Rh (rhodium) in Fm-3m, interstitial F at the intrinsic stacking fault on (111) / RPBE on r²SCAN geometries (remark: not checked against measurements) / E_seg at the most favorable fault site, negative for attraction to the fault: -0.035 eV
amorphous InGaZnO4 quenched at 3 K/ps, O atom (bonded to 1 In, 1 Ga and 1 Zn; to 1 In, 2 Ga and 1 Zn without the defect; 3.65 Å from the defect) at an O vacancy (charge +2; the missing O was bonded to 1 In, 1 Ga and 2 Zn; nearest metals Zn at 1.8 Å, Zn at 1.8 Å, Ga at 2.7 Å, In at 3.0 Å and Zn at 3.0 Å) / LAK on r²SCAN geometries (remark: such values missed their lab check; a learned potential made the glass; includes a lasting rearrangement of the glass; the sign means little, as η is near 1) / ¹⁷O quadrupole coupling C_Q (eQV_zz/h): 2.81 MHz
N-substituted m-phase ZrO2 (P21/c) with an anion-site N fraction of 3.12% and a compensating O-vacancy fraction of 1.56%, lattice-matched to the (111) plane of the polar phase at -2% biaxial strain, in its own lowest-energy orientation, Zr32O61N2 supercell / r²SCAN+rVV10 (remark: not checked against measurements; the monoclinic phase is strongly distorted) / minimum pseudocubic lattice parameter: 5.075 Å / intermediate edge length of the pseudocubic cell: 5.162 Å / maximum pseudocubic lattice parameter: 5.345 Å
MgO(100) surface, no adsorbates or surface termination groups, reaction SiMe3(NMe2) → SiMe3* + NMe2* (dissociative adsorption), surface supercell of 1.41 nm² / HSE06-D3(BJ)//r²SCAN+rVV10 (remark: not checked against measurements) / E_ads of the unreacted molecule (negative = bound): -1.13 eV / reaction energy ΔE, separated reactants → product: -0.07 eV
charge-compensated Mg-doped tetragonal ZrO2 (P42/nmc) with Mg on 3.12% of cation sites and vacancies on 1.56% of O sites, lattice-matched to the polar phase's (001) plane under -1% biaxial strain, own minimum-energy orientation, cation disorder from a single Zr31MgO63 SQS / GGA-PBEsol (remark: the same calculation in r2SCAN+rVV10 missed its lab check) / relative energy (polar Pca2_1 film = 0): 14.7 meV per formula unit
amorphous indium gallium oxide with an atomic In:Ga ratio of 3:1, O atom (of a hydroxyl; neighbours Ga at 1.92 Å (which has 5 O), In at 2.14 Å (6 O), In at 2.25 Å (6 O); H at 1.021 Å; 1.02 Å from the defect) at interstitial H (charge +1; as a hydroxyl; nearest metals Ga at 2.4 Å, In at 2.5 Å, Ga at 2.5 Å, In at 2.5 Å and In at 2.6 Å), spectrum broadened by 1 eV, photon energies calibrated using the experimental ZnO peak / LAK with a full core hole on r²SCAN geometries (remark: such values missed their lab check; a learned potential made the glass; the structure isn't a minimum in HSE06) / X-ray absorption onset E_onset at the O K edge (0.25 Mb criterion): 533.63 eV / center of mass of the O K-edge XAS spectrum between 528 and 548 eV: 540.31 eV / energy position of peak 1 of 4 in the O K-edge X-ray absorption near-edge structure: 534.8 eV / O K-edge NEXAFS peak energy (2nd peak out of 4): 539.8 eV / energy of the 3rd of 4 absorption maxima at the oxygen K edge: 545.3 eV / photon energy of the 4th of 4 absorption maxima at the oxygen K edge: 547.0 eV
polar orthorhombic (Pca21) Hf0.5Zr0.5O2 with Sm on 18.8% of the cation sites and compensating vacancies on 4.69% of the O sites, stress-free, one quasi-random Hf13Zr13Sm6O61 cell / HSE06 on r²SCAN+rVV10 geometries (remark: not checked against measurements; the polar phase is strongly distorted; a more distorted form of the stress-free polar phase is lower; 4f levels left out) / theoretical bandgap energy (counting any defect levels): 5.3 eV
Ru (ruthenium) / LAK (remark: not checked against measurements) / ρ₀λ product along a (constant mean free path approximation): 5.14 ×10⁻¹⁶ Ω m² / ρλ along the c axis at constant λ: 3.78 ×10⁻¹⁶ Ω m² / direction-averaged ρ₀λ product (constant mean free path approximation): 4.59 ×10⁻¹⁶ Ω m²
the gas-phase dissociative ionization e⁻ + TeMe(SH) → Te(SH)⁺ + CH3 + 2 e⁻ / CCSD(T)//ωB97X-D3(BJ) (remark: not checked against measurements; a ground state's spin is unsure) / Eth (thermochemical, 0 K): 10.68 eV
amorphous SiO2 with 1.4 free OH per nm², etch step (*O)3SiF + HF(g) + H2O(g) → (*O)2SiF2 + *OH + H2O(g) (HF breaking the Si-O back bond, with H2O as the proton's relay), at the Si that starts bonded to F at 1.58, O at 1.62, O at 1.64 and O at 1.66 Å, whose 1.66 Å bond breaks, 1.45 nm² cell / r²SCAN+rVV10 (remark: one patch of a glass that a learned potential made; one site of one small amorphous model; the surface is metastable, as it has a lower form) / E_HOMO (slab, before reaction, vs. vacuum): -8.06 eV / vacuum-referenced lowest unoccupied eigenvalue of the slab prior to the step: -2.29 eV / Δμz per cell (TS − initial surface, z pointing out of the surface): 0.08 e Å
aqueous Si–N hydrolysis of the Si(NH2)2(OH)-NHSiH3 cluster model of SiN_x with water as the attacking species, associative pathway in pure water, 3 extra explicit H2O / ωB97M-V/C-PCM//B3LYP-D4 (remark: this method missed its lab check; in ωB97M-V/SMD it lies below a neighboring minimum, so is no barrier from that side) / relative Gibbs energy of TS2 (2 H transfers, 25 °C, separated reactants = 0): 64.1 kJ/mol / relative Gibbs energy of TS4 (hydrogen transfer, 25 °C, separated reactants taken as zero): 33.4 kJ/mol
gaseous InCl3(AsH3), name: (arsine)trichloroindium / ωB97M-V without VV10//ωB97X-D3(BJ) (remark: not checked against measurements) / average static electronic dipole polarizability: 16.6 Å3
RhTi2 in I4/mmm, r2SCAN-optimized geometry / LAK / Sharvin conductance per unit area through the (001) plane: 0.387 ×10¹⁵ S/m² / Sharvin conductance per unit area through the (100) plane: 0.573 ×10¹⁵ S/m² / Sharvin conductance per unit area through the (110) plane: 0.497 ×10¹⁵ S/m² / Sharvin conductance per unit area through the (101) plane: 0.553 ×10¹⁵ S/m² / Sharvin conductance per unit area through the (111) plane: 0.499 ×10¹⁵ S/m²
isolated system of one neutral lithium atom and one neutral scandium atom, lowest state identified, negative values mean the scandium end is negative / scalar-relativistic r²SCAN / electric dipole moment at an internuclear distance of 1.3 Å: 1.41 D / electric dipole moment at an internuclear distance of 1.4 Å: 0.83 D / electric dipole moment at an internuclear distance of 1.5 Å: 0.27 D / electric dipole moment at an internuclear distance of 1.6 Å: -0.23 D / electric dipole moment at an internuclear distance of 1.8 Å: -0.95 D / electric dipole moment at an internuclear distance of 2 Å: -1.31 D
hydroxylated monoclinic ZrO2(-111), with 4.5 bridging OH per nm², C atom (bonded to O and 2 C, and to O of the surface) of intact adsorbed hexafluoroacetylacetone (enol), coverage 0.75 per nm² / HSE06 ΔSCF on r²SCAN+rVV10 geometries (remark: not checked against measurements; at best metastable, as a reacted form is lower; a bond of the surface opens) / C 1s core-level shift (CLS) with respect to the C atom of the free Hhfac molecule that is bonded to O and 2 C and lies 1.31, 1.36 and 1.52 Å from its heavy neighbours: -0.80 eV
WSi2 (tungsten disilicide) in I4/mmm, C11b-type structure, tensile axis [100], uniaxial stress state / GGA-PBEsol (remark: the same calculation in r2SCAN missed its lab check; in r2SCAN an instability sets in before the peak) / ideal tensile strength (ITS, first local maximum in true stress): 36.2 GPa
bare amorphous HfO2, etch step *Hf + *OH + HCl(g) → *Hf-Cl + H2O(g) (HCl turning OH into H2O; once the site has reacted with 1 HCl), 1.19 nm² cell / HSE06-D3(BJ)//r²SCAN+rVV10 (remark: not checked against measurements; one patch of a glass that a learned potential made) / adsorption energy E_ads prior to reaction, with negative values for exothermic adsorption: -0.49 eV / ΔE (separated reactants → separated products): 0.06 eV / E(adsorbed products) − E(separated reactants): -0.28 eV / E_des(product): 0.34 eV
H-transfer step from adsorbed SiHCl to the Mo(110) surface, SiHCl* → SiCl* + H* / RPBE//rev-vdW-DF2 / barrier height from the adsorbed reactant to the transition state: 0.13 eV
aqueous cleavage of the P-O bond of [PH(O)2-OCH2CH3]⁻ by OH⁻, plus 3 explicit H2O, etchant conc. 1 M, proceeding associatively / DLPNO-CCSD(T)/CBS//B3LYP-D4 plus ωB97M-V/SMD solvation (remark: this method missed its lab check; the change with temperature is unreliable; continuum solvation is poor at so high a charge) / log10 of the reaction rate per bond in 1/s from the Eyring equation at 80 °C with 1 M etchant: -7.3
isolated system of one neutral oxygen atom and one neutral molybdenum atom, oxygen projectile, molybdenum target at rest, energies in the laboratory system, classical scattering by the repulsive branch of the lowest state identified / scalar-relativistic r²SCAN (remark: not checked against measurements) / Sn(E = 117 eV): 71.2 eV Å² / Sn(E = 350 eV): 134 eV Å² / Sn(E = 1167 eV): 228 eV Å² / Sn(E = 3500 eV): 308 eV Å²
NRe2 in P6_3/mmc, r2SCAN-optimized geometry / r²SCAN + Boltzmann transport with a constant mean free path (remark: this method missed its lab check) / ordinary Hall coefficient R0 at 295 K in a weak field parallel to a (negative for electron-like carriers): -1.31 ×10⁻¹⁰ m³/C / ordinary Hall resistivity per unit field ρH/B at 295 K for weak B along c (negative for electron-like conduction): -2.11 ×10⁻¹⁰ m³/C / ordinary Hall coefficient R0 in the weak-field limit at 295 K, averaged over directions (negative for electron-like carriers): -1.58 ×10⁻¹⁰ m³/C
B at the coincidence interface of Cu(111) with two sheets of graphene, solute coverage of one atom per 0.66 nm², surface unit cells matched 12:13, relative rotation 16.1°, -1.5% and -1.5% strain on graphene / RPBE+D4 (remark: not checked against measurements; an idealized interface, with no sites tried inside the graphene) / E_seg at the most stable segregation site, relative to an interstitial site in bulk Cu (negative if bound): -0.52 eV
bare TiN(100) against amorphous SiO2 terminated by 4.1 OH per nm², initial uptake of (2,4-dimethylpentadienyl)(ethylcyclopentadienyl)ruthenium after the inhibitor butanethiol (100 Pa; a full layer wherever it stays), gas-phase precursor at a pressure of 10 Pa / transition-state theory on rev-vdW-DF2//r²SCAN+rVV10 (no better than guessing on published processes) (remark: this method missed its lab check on sticking probabilities; first steps on ideal surfaces, not a film's selectivity; one patch of a glass that a learned potential made; the limits are for a further step that takes 1 s or no time; the slab has a lower form; this approach missed its lab check on selectivity; uptake on SiO2 is rough; uptake on TiN(100) is rough) / lower bound on log10 of the TiN(100):SiO2 uptake-rate ratio at 150 °C: -95.9 / log10(r_TiN(100)/r_SiO2) upper bound (150 °C): -86.5
elementary step CH3O* → HCHO* + H* on the Si-terminated (011) surface of MnP-type RhSi (axes b < a < c) / optB88-vdW//rev-vdW-DF2 (remark: not checked against measurements) / energy change of the surface reaction, each species adsorbed on its own: 0.64 eV
reactant complex of the gas-phase reaction MoO2Br2 + Si(OH)(OSiH3)3 → MoO2(OSi(OSiH3)3)Br + HBr, singlet; second reactant: a molecular model of a lone silanol; surface modeled: silica / ωB97M-V//ωB97X-D3(BJ) (remark: not checked against measurements) / H_rel (298 K, separated reactants as zero): -47.4 kJ/mol
one Ru atom on free-standing monolayer 1H-MoS2 with Nb in place of one Mo, at the transition state for passing through / r²SCAN+rVV10 / d_min(Ru–Nb): 2.92 Å / structural deformation energy of the sheet: 6.49 eV
one iridium atom on an unsupported 1H-WSe2 monolayer with two neighbouring columns of selenium removed / rev-vdW-DF2 on r²SCAN+rVV10 geometries (remark: not checked against measurements; the top is a crossing of two electronic states; assumes that the spin changes freely; leaving the opening costs more) / trans-sheet penetration energy barrier measured from the as-landed position: 0.05 eV / energy barrier for passing through the monolayer from its lowest-energy site: 0.43 eV
clean Mo(110) compared with amorphous HfO2 with an OH density of 6.7 nm⁻², initial uptake of MoCl5 after the inhibitor butanal (100 Pa; a layer with a one-molecule gap in each cell wherever it stays), gas-phase precursor at a pressure of 10 Pa / transition-state theory on rev-vdW-DF2//r²SCAN+rVV10 (no better than guessing on published processes) (remark: this method missed its lab check on sticking probabilities; first steps on ideal surfaces, not a film's selectivity; one patch of a glass that a learned potential made; the limits are for a further step that takes 1 s or no time; this approach missed its lab check on selectivity; uptake on HfO2 is rough; uptake on Mo(110) is rough) / lower limit of log10 of the uptake-rate ratio Mo(110)/HfO2 at 250 °C: -5.7 / lower limit of log10 of the uptake-rate ratio Mo(110)/HfO2 at 400 °C: -5.5 / lower limit of log10 of the uptake-rate ratio Mo(110)/HfO2 at 550 °C: -6.4 / upper end of the range of log10(rate on Mo(110) / rate on HfO2) for uptake at 250 °C: 0.0 / upper end of the range of log10(rate on Mo(110) / rate on HfO2) for uptake at 400 °C: 0.0 / upper end of the range of log10(rate on Mo(110) / rate on HfO2) for uptake at 550 °C: -0.2
interstitial O in a stack of orthorhombic Hf0.5Zr0.5O2 between W(001) electrodes, 1.6 Å from the electrode's outer plane at interface 2, 7.5×10¹³ per cm² / GGA-PBEsol (remark: one site in one model; the oxide holds a little charge at the Fermi level; only its sign was checked against measurements) / shift in electron barrier height (positive if the EWF increases): -0.01 eV
disordered RuO2 layer on Ru(0001), with 3.8 OH per nm² (a model of ruthenium's native oxide), inhibitor layer of butanethiol (bound by BuSH + OH* → C4H9S* + H2O), supercell area of 1.57 nm² / r²SCAN+rVV10 (remark: this method missed its lab check on layers' densities and losses; its electronic state is in doubt; one patch of a glass that a learned potential made; sensitive to the site) / differential adsorption reaction energy per molecule, 1.9 → 2.5 molecules/nm² (negative = exothermic): -0.92 eV / differential adsorption reaction energy per molecule, 2.5 → 3.2 molecules/nm² (negative = exothermic): -1.27 eV / differential adsorption reaction energy per molecule, 3.2 → 3.8 molecules/nm² (negative = exothermic): -0.87 eV
4H-SiC in P63mc, interstitial C next to interstitial O, 4H polytype, charge +1, Cs symmetry, local vibrational mode: the 2nd highest of 4, shared by the defect's C and O / r²SCAN / harmonic isotopic shift Δν relative to ¹²C on ¹³C labeling of the defect's C atom: -17.2 1/cm / harmonic wavenumber shift Δν on substituting ¹⁸O for ¹⁶O at the defect's oxygen site: -3.9 1/cm / harmonic wavenumber shift on replacing ¹²C with ¹³C at a neighboring site 1.47 Å from the defect O atom: -13.3 1/cm
Si–H bond cleavage in the silicon cluster model SiH(SiH3)2-H by OH⁻ in aqueous solution, plus 4 explicit H2O, etchant conc. 1 M, proceeding associatively / LC-ωPBE-D3(BJ)/SMD//B3LYP-D4 (remark: this method missed its lab check) / activation free energy at 25 °C (largest rise from the reactants or any earlier minimum): 75.2 kJ/mol / log10 of the reaction rate per bond in 1/s from the Eyring equation at 25 °C with 1 M etchant: -0.4